DFT results

Compound, System, Theory, Remark, Result
α-cristobalite SiO2(101) surface with 4.9 NH2 groups per nm², "etch step (*O)3Si(OH) + H2O(g) → (*O)2Si(OH)2 + *OH (H2O breaking the Si-O back bond), A_cell = 1.63 nm²", r2SCAN+rVV10, "the surface is metastable, as it has a lower form", highest occupied level of the slab relative to the vacuum level before reaction -6.13 eV; lowest unoccupied orbital energy of the initial slab on the absolute vacuum scale -0.61 eV; change in outward dipole moment per cell from the initial surface to the transition state 0.01 e Å
baddeleyite-type hafnium oxide, "complex of a Nb dopant on a Hf site and a Ca dopant on a Hf site, charge -2, spin 1/2, about C1 symmetry, nucleus: Nb with 7 O at 1.95 to 2.27 Å, part of the defect and with the most spin", DD-PBE0 on HSE06 geometries, "transition-metal guests' couplings missed their lab check; much of the isotropic part may be the PAW potential's error; the PAW potential put a test molecule's isotropic part far off; the orbital term is left out, and may be large", A_iso(⁹³Nb) -250 MHz